Simulation summary

an adatom of S on free-standing monolayer SnS (puckered) | rev-vdW-DF2 (remark: one charge is never the lowest in HSE06 (negative U); such values missed their lab check) | transition level above valence band (0/-1): 1.17 eV | transition level below conduction band (0/-1): 0.34 eV | transition level relative to the vacuum level (0/-1): -3.62 eV | transition level above valence band (-1/-2): 1.18 eV | transition level below conduction band (-1/-2): 0.33 eV | transition level relative to the vacuum level (-1/-2): -3.61 eV
zircon (ZrSiO₄), point defect In_Zr | HSE (remark: a lower state may be missing; the host's gap may be too narrow; not checked against measurements) | transition level above valence band (+1/-1): 0.53 eV | transition level below conduction band (+1/-1): 5.92 eV
Mo(110), with half a layer of O in threefold hollows (2×1), surface Mo atom (bonded to O and 10 Mo, and to O of the adsorbate; 1.0 Å below the adsorbate-free surface's top heavy atom) beside intact adsorbed AlMe2(OiPr), coverage 0.89 per nm² | RPBE ΔSCF on r2SCAN+rVV10 geometries (remark: its lab check passed, but had no case like this; at best metastable, as a reacted form is lower) | core-level Mo 3d5/2 binding energy (from the Fermi level, calibrated to one measured line): 228.17 eV | core-level Mo 3d5/2 binding-energy shift (relative to the substrate's own line): 0.28 eV
cubic indium(III) oxide, point defect W_In, In site with C2 symmetry, charge state +3, free-carrier scattering neglected | PBEsol (partly with r2SCAN force constants) + T-matrix and Boltzmann transport (remark: the same calculation in r2SCAN missed its lab check on dopants that give free carriers; the defect's scattering is probably a little low) | lattice thermal conductivity at 300 K (1e17 defects/cm³): 12.8 W/(m K) | lattice thermal conductivity at 300 K (1e18 defects/cm³): 12.7 W/(m K) | lattice thermal conductivity at 300 K (1e19 defects/cm³): 12.4 W/(m K) | lattice thermal conductivity at 300 K (1e20 defects/cm³): 10.1 W/(m K) | lattice thermal conductivity at 300 K (1e21 defects/cm³): 5.71 W/(m K)
YNi4As2 (P42/mnm), r2SCAN structure | HSE | product ρλ of resistivity and mean free path (constant mean free path, along a): 15.2 ×10⁻¹⁶ Ω m² | product ρλ of resistivity and mean free path (constant mean free path, along c): 17.4 ×10⁻¹⁶ Ω m² | product ρλ of resistivity and mean free path (constant mean free path, from the conductivity's mean over directions): 15.9 ×10⁻¹⁶ Ω m²
α-cristobalite SiO₂(101) surface with 4.9 NH₂/nm², band of the rock of NH2 bonded to Si (mixed with the motion of the slab's own bonds; 3 modes per cell) at the reacting site before the step N-H* + Hf(NEtMe)4 → N-Hf(NEtMe)3* + HNEtMe, simulation cell of 1.6 nm² | r2SCAN+rVV10 (remark: such values missed their lab check in r2SCAN+rVV10; one of several forms of this termination) | harmonic wavenumber of the band's lowest mode: 914 cm-1 | harmonic wavenumber of the band's highest mode: 920 cm-1
gaseous WOF4(NH2Me) | PBE0-D3(BJ) | dipole moment: 5.11 D | HOMO energy: -9.35 eV | calculated HOMO-LUMO gap: 6.28 eV | zero-point energy: 212.2 kJ/mol | standard entropy at 298 K: 427 J/(mol K) | harmonic wavenumber of the strongest infrared band: 667 cm-1
pair of neutral O and Fe atoms in vacuum, interaction energy as a fraction of the bare internuclear repulsion, lowest state identified | scalar-relativistic r2SCAN (remark: not checked against measurements) | screening function (0.9 Å apart): 0.0104 | screening function (1 Å apart): 0.00618 | screening function (1.1 Å apart): 0.00312 | screening function (1.2 Å apart): 0.000745 | screening function (1.3 Å apart): -0.000859 | screening function (1.4 Å apart): -0.00186
gaseous InH2(tBu), name: (tert-butyl)dihydridoindium | binary-encounter-Bethe (BEB) theory on Hartree-Fock orbitals with an ωB97M-V threshold (remark: not checked against measurements) | total electron-impact ionization cross section at 10 eV: 0.295 Å² | total electron-impact ionization cross section at 12 eV: 0.872 Å² | total electron-impact ionization cross section at 15 eV: 2.32 Å² | total electron-impact ionization cross section at 20 eV: 5.78 Å² | total electron-impact ionization cross section at 30 eV: 10.7 Å² | total electron-impact ionization cross section at 50 eV: 14.8 Å²
amorphous In-Ga-Zn-O (In:Ga:Zn = 1:3:2), Ga atom (bonded to 4 O; 3.21 Å from the defect) at interstitial H (charge +1; as a hydroxyl; nearest metals Ga at 2.4 Å, Zn at 2.5 Å, Ga at 2.9 Å, In at 3.0 Å and In at 3.0 Å) | r²SCAN (remark: such values missed their lab check; a learned potential made the glass) | quadrupole coupling C_Q of ⁷¹Ga: 9.7 MHz | field-gradient asymmetry η: 0.34
aqueous-phase Si–O bond scission in the SiO₂ cluster model Si(OH)₃-OSi(OH)₃ by HO₂⁻ without O–O cleavage in the anion, associative attack at 1 molar etchant, with 3 more water molecules included explicitly | PBE0-D3(BJ)/SMD//B3LYP-D4 (remark: this method missed its lab check; the change with temperature is unreliable) | log10 of the Eyring rate per bond in s⁻¹ (80 °C, 1 mol/L of etchant): 3.2
Ti(NMe2)4 adsorbed on amorphous InGaZnO4 with 6.9 OH per nm², molecular adsorbate, areal density 0.86 nm⁻² | RPBE-D3//r2SCAN+rVV10 (remark: not checked against measurements; one small patch, and a learned potential made the glass; the surface is metastable, as it has a lower form) | adsorption energy (negative if bound): -2.02 eV
pair of neutral Ne and As atoms in vacuum, lowest-lying state found, measured from the free-atom dissociation limit | scalar-relativistic PBE0 (remark: not checked against measurements) | interaction energy (2.8 Å apart): 0.132 eV | interaction energy (3 Å apart): 0.064 eV | interaction energy (3.25 Å apart): 0.023 eV
distorted, bare (100) slab of cubic TaN, N atom (bonded to 2 H and C) of intact adsorbed aniline, adsorbed at a surface density of 0.65 × 10¹⁴ per cm² | r2SCAN+rVV10 (remark: the thin slab distorts; the surface is metastable, as it has a lower form) | bond length N-H: 1.01 Å | bond length N-C: 1.35 Å | height above the adsorbate-free surface's top heavy atom: 2.6 Å
monoclinic hafnia, point defect Moᵢ, charge +1, spin 1/2, about C1 symmetry, nucleus: Hf with 7 O at 2.10 to 2.26 Å, 2.85 Å from the atom with the most spin | HSE (remark: hardly checked against measurements for such a metal; the isotropic part lacks core polarization) | principal ¹⁷⁷Hf hyperfine value (smallest in size): -4.19 MHz | principal ¹⁷⁷Hf hyperfine value (middle in size): -4.71 MHz | principal ¹⁷⁷Hf hyperfine value (largest in size): -5.19 MHz
O3 adsorbed on fluorinated rutile SnO2(110), with 4.7 terminal F and 4.7 bridging F per nm², coverage 0.78 per nm², intact | r2SCAN+rVV10 | deformation energy of the surface: 0.05 eV | deformation energy of the adsorbate: 0.00 eV | interaction energy of the deformed adsorbate and surface: -0.41 eV | nonlocal dispersion term of the adsorption energy: -0.18 eV | zero-point energy change on adsorption: 0.04 eV | highest harmonic wavenumber of the adsorbate: 1228 cm-1